{"formula": "a-La₂Si₂O₇", "case": "reaction La-O + H2S → La-SH + H-O of one molecule with one La-O bond, site: one bond selected for low TS energy, length: 2.41 Å, attacked La neighbours: 7 O, leaving O neighbours: 1 Si + 2 La, angles to the bond at O: 97°, 121°", "xc": "transition-state theory on r2SCAN+rVV10", "remark": "not checked against measurements; a learned potential made the glass; other bonds change too; may be several orders of magnitude too high; the search is unsure in glasses with a metal; includes the molecule's move from another atom, where it may react more easily; the attacked bond doesn't fully break; no tunnelling or back reaction", "base-10 logarithm of the unimolecular rate constant in s⁻¹ for reaction of the pre-reactive complex at 25 °C": 11.7}
{"formula": "migration of the B atom from a deeper site toward the Si-terminated (021) surface of ZrSi₂", "case": "axes c < a < b, 1.6 B atoms/nm², from its most stable site 2.58 to 5.16 Å deep to that up to 2.58 Å deep", "xc": "r2SCAN+rVV10 + harmonic transition-state theory on rescaled rev-vdW-DF2 geometries and vibrations", "remark": "not checked against measurements; metastable, as a structure with a displaced host atom lies lower; the saddle leads to a state with a displaced host atom", "log10 of the rate coefficient in 1/s at 200 °C": 5.5, "log10 of the rate coefficient in 1/s at 300 °C": 6.8, "log10 of the rate coefficient in 1/s at 400 °C": 7.6}
{"formula": "fluorine ingress at the stepped (321) face of molybdenum", "case": "weakest-bound F_ads of 6 per cell (10.8 atoms nm⁻²), starting in the first 2.15 Å below the surface and ending 2.15–4.3 Å below it, both at minimum-energy sites, coadsorbates staying on the surface", "xc": "BEEF-vdW + harmonic transition-state theory on rescaled rev-vdW-DF2 geometries and vibrations", "remark": "not checked against measurements", "log10 of the rate coefficient in 1/s at 200 °C": 4.5, "log10 of the rate coefficient in 1/s at 300 °C": 6.0, "log10 of the rate coefficient in 1/s at 400 °C": 7.0}
{"formula": "migration of the B atom from a deeper site toward the Sc-terminated (010) surface of ScSi", "case": "b > a > c, B at 1.7 atoms nm⁻², initial state the most stable site ≤ 2.15 Å deep, final state the most stable surface site", "xc": "r2SCAN+rVV10 + harmonic transition-state theory on rescaled rev-vdW-DF2 geometries and vibrations", "remark": "not checked against measurements; run without spin, though it may be magnetic; metastable, as a structure with a displaced host atom lies over 1 eV lower", "log10 of the rate coefficient in 1/s at 200 °C": 7.9, "log10 of the rate coefficient in 1/s at 300 °C": 8.8, "log10 of the rate coefficient in 1/s at 400 °C": 9.4}
{"formula": "outward hopping of O atoms at the Ti₅Si₃(0001) surface with Si/Ti termination", "case": "oxygen at 2.1 atoms per nm², moving from its lowest energy minimum at depths of 2.15 to 4.3 Å to its lowest at depths up to 2.15 Å", "xc": "RPBE + harmonic transition-state theory on rescaled rev-vdW-DF2 geometries and vibrations", "remark": "not checked against measurements", "log10 of the rate coefficient in 1/s at 200 °C": -13.4, "log10 of the rate coefficient in 1/s at 300 °C": -8.8, "log10 of the rate coefficient in 1/s at 400 °C": -5.6}
{"formula": "a-GeO₂", "case": "reaction Ge-O + HBr → Ge-Br + H-O of one molecule with one Ge-O bond, attack on Ge bonded to 4 O, cleaving one 1.74 Å bond to O that bridges 2 Ge at 136°, site chosen for low product energy", "xc": "transition-state theory on r2SCAN+rVV10", "remark": "not checked against measurements; a learned potential made the glass; may be several orders of magnitude too high; the attacked bond doesn't fully break; no tunnelling or back reaction", "base-10 logarithm of the unimolecular rate constant in s⁻¹ for reaction of the pre-reactive complex at 25 °C": 3.5, "log10 per-bond rate (s⁻¹, equilibrated with 1 bar of gas, 25 °C)": 3.2}
{"formula": "diffusion of subsurface C toward the stepped Rh(211) surface", "case": "C coverage 1.4 nm⁻², lowest-energy subsurface site (depth ≤ 2.15 Å) → lowest-energy adsorption site", "xc": "r2SCAN+rVV10 + harmonic transition-state theory on rescaled rev-vdW-DF2 geometries and vibrations", "remark": "the same calculation in rev-vdW-DF2 missed its lab check; the slab may have a lower magnetic state", "log10 of the rate coefficient in 1/s at 200 °C": 4.5, "log10 of the rate coefficient in 1/s at 300 °C": 6.0, "log10 of the rate coefficient in 1/s at 400 °C": 7.1}
{"formula": "inward diffusion of O at the Si/Ti-terminated TiSi(210) surface", "case": "axes b < c < a, the most weakly bound atom of an adsorbed layer of 5.1 O atoms/nm² (5 per cell), with the others left on the surface, from its most stable site on the surface to that up to 2.15 Å deep", "xc": "rev-vdW-DF2 + harmonic transition-state theory", "remark": "not checked against measurements; the saddle leads to a state with a displaced host atom", "log10 of the rate coefficient in 1/s at 200 °C": -4.9, "log10 of the rate coefficient in 1/s at 300 °C": -1.7, "log10 of the rate coefficient in 1/s at 400 °C": 0.5}
{"formula": "outward hopping of O atoms at the NiSi(010) surface with Ni/Si termination", "case": "in the b < a < c setting, the most weakly bound of 3 O adatoms per cell (5.2 nm⁻²), from its most stable site up to 2.15 Å beneath the surface to its most stable site on the surface, the others remaining adsorbed", "xc": "BEEF-vdW + harmonic transition-state theory on rescaled rev-vdW-DF2 geometries and vibrations", "remark": "not checked against measurements; a whole plane shifted sideways, so it may depend on the slab's size; metastable, as a structure with a displaced host atom lies lower; a lower route may have been missed", "log10 of the rate coefficient in 1/s at 200 °C": 9.9, "log10 of the rate coefficient in 1/s at 300 °C": 10.5, "log10 of the rate coefficient in 1/s at 400 °C": 10.9}
{"formula": "F migration (inward) at NiSi₂(111) (Si termination)", "case": "5.9 F/nm² (3/cell), weakest-bound adatom, surface → subsurface (≤ 2.58 Å deep), most stable site of each, rest on the surface", "xc": "rev-vdW-DF2 + harmonic transition-state theory", "remark": "not checked against measurements; a whole plane shifted sideways, so it may depend on the slab's size; the saddle leads to a state with another adatom moved", "log10 of the rate coefficient in 1/s at 200 °C": -29.3, "log10 of the rate coefficient in 1/s at 300 °C": -22.2, "log10 of the rate coefficient in 1/s at 400 °C": -17.1}
{"formula": "B diffusion into the W(110) surface", "case": "1.8 × 10¹⁴ B atoms/cm², migration from the most favorable site no deeper than 2.15 Å to the most favorable one 2.15–4.3 Å deep", "xc": "r2SCAN+rVV10 + harmonic transition-state theory on rescaled rev-vdW-DF2 geometries and vibrations", "remark": "not checked against measurements", "log10 of the rate coefficient in 1/s at 200 °C": -17.0, "log10 of the rate coefficient in 1/s at 300 °C": -11.7, "log10 of the rate coefficient in 1/s at 400 °C": -8.0}
{"formula": "amorphous Si₅₂N₅₆H₁₆ (a model of Si-rich SiN:H at 13 at.% H concentration)", "case": "reaction Si-Si + HCl → Si-Cl + H-Si of one molecule with one Si-Si bond, at one representative 2.28 Å bond, attacked Si coordinated to 2 N and 2 Si, leaving Si coordinated to 2 N and 2 Si at 86°, 102° and 119° to that bond", "xc": "transition-state theory on r2SCAN+rVV10", "remark": "not checked against measurements; the glass is a bond-switching model; other bonds change too; may be several orders of magnitude too high; the highest of 2 saddles; the attacked bond doesn't fully break; no tunnelling or back reaction", "base-10 logarithm of the unimolecular rate constant in s⁻¹ for reaction of the pre-reactive complex at 25 °C": -5.1, "log10 per-bond rate (s⁻¹, equilibrated with 1 bar of gas, 25 °C)": -17.5}
{"formula": "inward diffusion of N at the Al-terminated γ-TiAl(110) surface", "case": "indices of the four-atom cell, the most weakly bound atom of an adsorbed layer of 4.4 N atoms/nm² (3 per cell), with the others left on the surface, from its most stable site on the surface to that up to 2.15 Å deep", "xc": "RPBE + harmonic transition-state theory on rescaled rev-vdW-DF2 geometries and vibrations", "remark": "not checked against measurements; the shallow and deep sites lie at nearly one depth", "log10 of the rate coefficient in 1/s at 200 °C": 3.7, "log10 of the rate coefficient in 1/s at 300 °C": 5.4, "log10 of the rate coefficient in 1/s at 400 °C": 6.5}
{"formula": "a-Zn₂SiO₄", "case": "reaction Si-O + NH3 → Si-NH2 + H-O of one molecule with one Si-O bond, at one 1.6 Å bond chosen for a low-energy saddle point, where the Si under attack has 4 O neighbours and the leaving O has 1 Si and 1 Zn, its other bond lying at 109° to this one", "xc": "transition-state theory on r2SCAN+rVV10", "remark": "not checked against measurements; a learned potential made the glass; other bonds change too; the search is unsure in glasses with a metal; includes the molecule's move from another atom, where it may react more easily; leaves out any barrier to the bond's final parting; no tunnelling or back reaction", "base-10 logarithm of the unimolecular rate constant in s⁻¹ for reaction of the pre-reactive complex at 400 °C": 5.1, "base-10 logarithm of the unimolecular rate constant in s⁻¹ for reaction of the pre-reactive complex at 900 °C": 8.5}
{"formula": "H out-diffusion at the Ru(10-10) surface", "case": "H overlayer of 10.1 nm⁻² (7/cell), least-bound adatom moving from its lowest-energy site at 2.15–4.3 Å depth to its lowest-energy site at ≤ 2.15 Å, the rest remaining on the surface, no tunnelling correction", "xc": "r2SCAN+rVV10 + harmonic transition-state theory on rescaled rev-vdW-DF2 geometries and vibrations", "remark": "not checked against measurements; the saddle leads to a state with another adatom moved", "log10 of the rate coefficient in 1/s at 200 °C": 4.1, "log10 of the rate coefficient in 1/s at 300 °C": 5.7, "log10 of the rate coefficient in 1/s at 400 °C": 6.8}
{"formula": "Si migration (inward) at Al₃Ti(110) (Al termination)", "case": "Si at 1.4 at./nm², from its strongest binding site on the surface to its strongest within 2.15 Å below it", "xc": "r2SCAN+rVV10 + harmonic transition-state theory on rescaled rev-vdW-DF2 geometries and vibrations", "remark": "not checked against measurements; metastable, as a structure with a displaced host atom lies lower; a lower minimum on the outer side makes the barrier from there higher; the saddle leads to a state with a displaced host atom", "log10 of the rate coefficient in 1/s at 200 °C": -5.9, "log10 of the rate coefficient in 1/s at 300 °C": -2.7, "log10 of the rate coefficient in 1/s at 400 °C": -0.5}
{"formula": "amorphous Si₂₈B₆P₄O₇₅ (BPSG, 3 B : 2 P : 14 Si)", "case": "reaction Si-O + HBr → Si-Br + H-O of one molecule with one Si-O bond, one site selected for a low-lying product, d(Si–O) = 1.6 Å, ∠Si–O–B = 140°, attacked Si with 4 O neighbors, leaving O with 1 B and 1 Si", "xc": "transition-state theory on r2SCAN+rVV10", "remark": "not checked against measurements; the glass is a bond-switching model; may be several orders of magnitude too high; rough, as the saddle's unstable mode wasn't resolved; no tunnelling or back reaction", "base-10 logarithm of the unimolecular rate constant in s⁻¹ for reaction of the pre-reactive complex at 25 °C": -20.0, "log10 per-bond rate (s⁻¹, equilibrated with 1 bar of gas, 25 °C)": -22.2}
{"formula": "outward diffusion of S at the ferromagnetic Ni(100) surface", "case": "1.8 S atoms/nm² coverage, out of the favoured site 2.15 to 4.3 Å below the surface into the favoured surface site", "xc": "r2SCAN+rVV10 + harmonic transition-state theory on rescaled rev-vdW-DF2 geometries and vibrations", "remark": "not checked against measurements; a host atom moved far off its site; rough, as the saddle is mainly a motion of other atoms; the saddle leads to a state with a displaced host atom; almost no barrier, so only a formal rate", "log10 of the rate coefficient in 1/s at 200 °C": 13.0, "log10 of the rate coefficient in 1/s at 300 °C": 13.0, "log10 of the rate coefficient in 1/s at 400 °C": 13.0}
{"formula": "outward diffusion of O at the Ti(0001) surface", "case": "1.9 O atoms/nm², from its most stable site 2.15 to 4.3 Å deep to that up to 2.15 Å deep", "xc": "rev-vdW-DF2 + harmonic transition-state theory", "remark": "this method missed its lab check; magnetic, but relaxed without spin; a lower route may have been missed", "log10 of the rate coefficient in 1/s at 200 °C": -9.6, "log10 of the rate coefficient in 1/s at 300 °C": -5.7, "log10 of the rate coefficient in 1/s at 400 °C": -2.9}
{"formula": "S diffusion into the Al/Co-terminated CoAl(110) surface", "case": "areal density 1.5 S nm⁻², inward hop from the lowest-energy on-surface site to the lowest-energy site between 2.15 and 4.3 Å deep", "xc": "BEEF-vdW + harmonic transition-state theory on rescaled rev-vdW-DF2 geometries and vibrations", "remark": "not checked against measurements; the saddle leads to a state with a displaced host atom", "log10 of the rate coefficient in 1/s at 200 °C": -70.8, "log10 of the rate coefficient in 1/s at 300 °C": -56.3, "log10 of the rate coefficient in 1/s at 400 °C": -46.2}
{"formula": "outward diffusion of N at the Al/Ru-terminated RuAl(110) surface", "case": "1.3 N atoms/nm², from its most stable site 2.15 to 4.3 Å deep to that up to 2.15 Å deep", "xc": "BEEF-vdW + harmonic transition-state theory on rescaled rev-vdW-DF2 geometries and vibrations", "remark": "not checked against measurements", "log10 of the rate coefficient in 1/s at 200 °C": -0.7, "log10 of the rate coefficient in 1/s at 300 °C": 1.7, "log10 of the rate coefficient in 1/s at 400 °C": 3.5}
{"formula": "N migration (inward) at NiAl(100) (Al termination)", "case": "N at 1.5 at./nm², from its strongest binding site on the surface to its strongest within 2.15 Å below it", "xc": "BEEF-vdW + harmonic transition-state theory on rescaled rev-vdW-DF2 geometries and vibrations", "remark": "not checked against measurements", "log10 of the rate coefficient in 1/s at 200 °C": -12.8, "log10 of the rate coefficient in 1/s at 300 °C": -8.3, "log10 of the rate coefficient in 1/s at 400 °C": -5.2}
{"formula": "a-GeSe₂", "case": "reaction Ge-Se + HF → Ge-F + H-Se of one molecule with one Ge-Se bond, scission of a representative 2.41 Å bond, with 4 Se around the attacked germanium and 2 Ge subtending 103° at the leaving selenium", "xc": "transition-state theory on r2SCAN+rVV10", "remark": "not checked against measurements; a learned potential made the glass; may be several orders of magnitude too high; rough, as the saddle's unstable mode wasn't resolved; a higher saddle may lie on the way; no tunnelling or back reaction", "base-10 logarithm of the unimolecular rate constant in s⁻¹ for reaction of the pre-reactive complex at 25 °C": -7.9}
{"formula": "outward diffusion of O at the Si/Ti-terminated C54-TiSi2(131) surface", "case": "axes a < b < c, the most weakly bound atom of an adsorbed layer of 5.4 O atoms/nm² (4 per cell), with the others left on the surface, from its most stable site 2.15 to 4.3 Å deep to that up to 2.15 Å deep", "xc": "rev-vdW-DF2 + harmonic transition-state theory", "remark": "not checked against measurements", "log10 of the rate coefficient in 1/s at 200 °C": 12.3, "log10 of the rate coefficient in 1/s at 300 °C": 12.4, "log10 of the rate coefficient in 1/s at 400 °C": 12.5}
{"formula": "C migration (inward) at Al₃Ta(110) (Al termination)", "case": "1.4 × 10¹⁴ C atoms/cm², migration from the most favorable site no deeper than 2.15 Å to the most favorable one 2.15–5 Å deep", "xc": "RPBE + harmonic transition-state theory on rescaled rev-vdW-DF2 geometries and vibrations", "remark": "not checked against measurements; a whole plane shifted sideways, so it may depend on the slab's size; a lower route may have been missed", "log10 of the rate coefficient in 1/s at 200 °C": -13.3, "log10 of the rate coefficient in 1/s at 300 °C": -8.7, "log10 of the rate coefficient in 1/s at 400 °C": -5.4}
{"formula": "Si₂₂C₂₂O₃₃H₆₆ model of organosilicate glass (SiCOH) with a methyl-to-silicon ratio of 1", "case": "reaction Si-CH3 + CH3OH → Si-OCH3 + CH4 of one molecule with one Si-CH3 bond, attack on Si bonded to 2 O and 2 C, cleaving one 1.85 Å bond to C that carries 3 H and 1 Si, at 111°, 111° and 112° to that bond, site chosen for low TS energy", "xc": "transition-state theory on r2SCAN+rVV10", "remark": "not checked against measurements; the glass is a bond-switching model; may be several orders of magnitude too high; no tunnelling or back reaction", "base-10 logarithm of the unimolecular rate constant in s⁻¹ for reaction of the pre-reactive complex at 25 °C": -16.5, "log10 per-bond rate (s⁻¹, equilibrated with 1 bar of gas, 25 °C)": -19.1}
{"formula": "OSG (SiCOH) with a Si-CH₂-Si to Si-O-Si ratio of 1:3 (Si₃₂C₁₆O₄₈H₃₂ cell)", "case": "reaction Si-C + H2S → Si-SH + H-C of one molecule with one Si-C bond, scission of a representative 1.84 Å bond, with 3 O and 1 C around the attacked silicon and 2 H and 2 Si around the leaving carbon, whose other bonds lie 110°, 110° and 110° from it", "xc": "transition-state theory on r2SCAN+rVV10", "remark": "not checked against measurements; the glass is a bond-switching model; other bonds change too; may be several orders of magnitude too high; no tunnelling or back reaction", "base-10 logarithm of the unimolecular rate constant in s⁻¹ for reaction of the pre-reactive complex at 25 °C": -40.4, "log10 per-bond rate (s⁻¹, equilibrated with 1 bar of gas, 25 °C)": -40.5}
{"formula": "a-CaMgSi₂O₆", "case": "reaction Ca-O + NH3 → Ca-NH2 + H-O of one molecule with one Ca-O bond, typical Ca–O bond of 2.44 Å, with 5 O around the attacked Ca and 1 Si, 1 Mg and 2 Ca on the leaving O, at angles of 90°, 95° and 123° to the bond", "xc": "transition-state theory on r2SCAN+rVV10", "remark": "not checked against measurements; a learned potential made the glass; other bonds change too; may be several orders of magnitude too high; the search is unsure in glasses with a metal; a higher saddle may lie on the way; no tunnelling or back reaction", "base-10 logarithm of the unimolecular rate constant in s⁻¹ for reaction of the pre-reactive complex at 25 °C": -16.8, "log10 per-bond rate (s⁻¹, equilibrated with 1 bar of gas, 25 °C)": -31.4}
{"formula": "a-GeSe", "case": "reaction Ge-Ge + HCl → Ge-Cl + H-Ge of one molecule with one Ge-Ge bond, at one representative 2.47 Å bond, attacked Ge coordinated to 2 Se and 2 Ge, leaving Ge coordinated to 2 Se and 2 Ge at 91°, 102° and 151° to that bond", "xc": "transition-state theory on r2SCAN+rVV10", "remark": "not checked against measurements; a learned potential made the glass; may be several orders of magnitude too high; the highest of 2 saddles; a higher saddle may lie on the way; no tunnelling or back reaction", "base-10 logarithm of the unimolecular rate constant in s⁻¹ for reaction of the pre-reactive complex at 25 °C": -20.3, "log10 per-bond rate (s⁻¹, equilibrated with 1 bar of gas, 25 °C)": -21.3}
{"formula": "non-crystalline SiBCN with 8 atom % H (represented by Si₂₈B₂₄N₅₄C₈H₁₀)", "case": "reaction B-N + HBr → B-Br + H-N of one molecule with one B-N bond, attack on B bonded to 2 N and 1 C at one representative 1.44 Å bond, displacing N bonded to 2 B and 1 Si at 98° and 129° to the breaking bond", "xc": "transition-state theory on r2SCAN+rVV10", "remark": "not checked against measurements; the glass is a bond-switching model; this glass's gap and easiest reactions may be those of defects; may be several orders of magnitude too high; the attacked bond doesn't fully break; no tunnelling or back reaction", "base-10 logarithm of the unimolecular rate constant in s⁻¹ for reaction of the pre-reactive complex at 25 °C": 10.1, "log10 per-bond rate (s⁻¹, equilibrated with 1 bar of gas, 25 °C)": -36.5}
{"formula": "O diffusion into the Al/Rh-terminated RhAl(110) surface", "case": "O at 1.3 at./nm², from its strongest binding site on the surface to its strongest within 2.15 Å below it", "xc": "r2SCAN+rVV10 + harmonic transition-state theory on rescaled rev-vdW-DF2 geometries and vibrations", "remark": "not checked against measurements", "log10 of the rate coefficient in 1/s at 200 °C": -26.5, "log10 of the rate coefficient in 1/s at 300 °C": -19.7, "log10 of the rate coefficient in 1/s at 400 °C": -14.9}
{"formula": "a-Y₂Si₂O₇", "case": "reaction Si-O + NH3 → Si-NH2 + H-O of one molecule with one Si-O bond, single site picked for low TS energy, d(Si–O) = 1.61 Å, attacked Si coordination 4 O, leaving O coordination 1 Si + 2 Y, angles to the bond at that O = 88°, 141°", "xc": "transition-state theory on r2SCAN+rVV10", "remark": "not checked against measurements; a learned potential made the glass; other bonds change too; may be several orders of magnitude too high; the search is unsure in glasses with a metal; the highest of 2 saddles; includes the molecule's move from another atom, where it may react more easily; the attacked bond doesn't fully break; no tunnelling or back reaction", "base-10 logarithm of the unimolecular rate constant in s⁻¹ for reaction of the pre-reactive complex at 25 °C": -5.4}